Formula, Space group, Theory, Energy of formation [eV/atom]
CuZn3O3, "Pm, No. 6", r2SCAN, -1.4